Computed values

crystal, symmetry, case, functional, result, lab value
CuGa5Se8, P-42m, -1.2% [110] uniaxial strain, PET-MAD-S 1.6 (machine-learned potential), strain energy 0.969 meV/atom; stress along the uniaxial loading direction (positive for tension) -1.053 GPa, -
wurtzite cuprous iodide, -, -, r2SCAN+D3(BJ), calculated smallest valence-to-conduction band gap at the same k-point 1.795 eV, "CuI (sphalerite, F-43m): band gap 3.06 eV (298 K)"
HfSn3S8, R-3m, -0.5% [1-100] uniaxial strain, PET-OMat-S+D3(BJ) (machine-learned potential), strain energy 0.105 meV/atom; stress along the uniaxial loading direction (positive for tension) -0.322 GPa, -
Cd2MgS2Se, P3m1, -, DFT (PBE), V/N 26.2 Å^3/atom, -